Computed values

| compound | space group | case | theory | remark | result |
|---|---|---|---|---|---|
| Co7Al | Fm-3m | neutral B interstitial defect, 32-atom supercell | r2SCAN meta-GGA | doubtful | total spin moment ms of the cell 44.63 Bohr magnetons |
| MgCd2Se3 | Cm | As-for-Se substitution (site 2 of 6), 1 out of 12 | DFT-LDA | doubtful | total spin moment ms of the cell 0.463 Bohr magnetons; highest spin moment of any atom 0.107 Bohr magnetons |
| cubic BaOsO3 | - | Ru-for-Os substitution, 1 out of 7 | HISS | - | total spin moment ms of the cell 14 Bohr magnetons; highest spin moment of any atom 1.300 Bohr magnetons |
| NaLaNiWO6 | P2_1/m | Ca-for-Na substitution, 1 out of 4 | r2SCAN+rVV10 | - | total spin moment ms of the cell 7 Bohr magnetons; highest spin moment of any atom 1.601 Bohr magnetons |
| TlGeVCl6 | P312 | neutral vacancy on the Cl sublattice, 27-atom supercell | DFT (PBEsol) | - | total spin moment ms of the cell 7 Bohr magnetons; highest spin moment of any atom 2.043 Bohr magnetons |
| ordered Ga0.125Al0.875As | Amm2 | neutral vacancy on the Al sublattice (site 2 of 4), 64-atom supercell | PBEsol+SOC | doubtful: the moment doesn't fit the electron count, so bands are partly filled on this k-mesh | total spin moment ms of the cell 1.946 Bohr magnetons; highest spin moment of any atom 0.183 Bohr magnetons; largest absolute orbital contribution to an atom's magnetic moment 0.002 Bohr magnetons |
| Pb2SeTe | I41/amd | neutral Pb vacancy, 32-atom cell | DFT-LDA | doubtful: the moment doesn't fit the electron count, so bands are partly filled on this k-mesh | total spin moment ms of the cell 0.739 Bohr magnetons; highest spin moment of any atom 0.186 Bohr magnetons |
| CaF2 | Pnma | W-for-Ca substitution, 1 out of 8 | PBEsol+SOC | - | total spin moment ms of the cell 3.95 Bohr magnetons; highest spin moment of any atom 2.834 Bohr magnetons; largest absolute orbital contribution to an atom's magnetic moment 0.128 Bohr magnetons |
| ordered Sr0.5Ca0.5CrO4 | I-4m2 | neutral vacancy on the O sublattice (site 2 of 2), 36-atom supercell | DFT (PBEsol) | - | total spin moment ms of the cell 1.932 Bohr magnetons; highest spin moment of any atom 1.193 Bohr magnetons |
| Sn3Ge8Si | P3m1 | As-for-Si substitution, 1 out of 4 | HSE12 | doubtful | total spin moment ms of the cell 0.000 Bohr magnetons; highest spin moment of any atom 0.000 Bohr magnetons |
| BaCdS2 | Pnma | Tl substituting for Cd, 1 in 8 | N12 | doubtful | total spin moment ms of the cell 0.330 Bohr magnetons; highest spin moment of any atom 0.065 Bohr magnetons |
| InAsS4 | I-4 | Ge-for-As substitution, 1 out of 5 | r2SCAN meta-GGA | - | total spin moment ms of the cell 0.999 Bohr magnetons; highest spin moment of any atom 0.105 Bohr magnetons |
| Sc2MnS4 | C2/m | Cu-for-Mn substitution, 1 out of 4 | LC-ωPBE | - | total spin moment ms of the cell 4 Bohr magnetons; highest spin moment of any atom 4.550 Bohr magnetons |
| KNa2AsI6 | R3 | Ge-for-As substitution, 1 out of 4 | r2SCAN meta-GGA | - | total spin moment ms of the cell 1 Bohr magnetons; highest spin moment of any atom 0.171 Bohr magnetons |
| Sr2As | I4/mmm | neutral As interstitial, 30-atom cell | DFT-LDA | doubtful | total spin moment ms of the cell 0.013 Bohr magnetons; highest spin moment of any atom 0.001 Bohr magnetons |
| Rb2UO4 | I4/mmm | neutral native Rb interstitial, 35-atom supercell | TM | - | total spin moment ms of the cell 1 Bohr magnetons; highest spin moment of any atom 0.222 Bohr magnetons |